{"compound": "tetragonal CrCo5As", "space_group": "P4/mmm", "system": "neutral point defect As_Co (12-fold site), calculated in a cell of 28 atoms", "method": "DFT (PBEsol)", "mean outward shift of the defect site's first shell of neighbours [Å]": 0.033, "largest shift of a host atom [Å]": 0.097}